Simulation summary

Calculations on Cd-site Al (Al_Cd) (site 2 of 2) in ordered Mg0.4Cd0.6S (R-3m, no. 166) (site fraction 1/9) with SG4 (remark: doubtful) yield a ΔE_sub of -0.40 eV.

Calculations on the (110) facet of Fe2NiPt3 (P4/mmm, no. 123) (film thickness 3.8 Å) with r2SCAN yield a net magnetization of 1.51 μB/atom.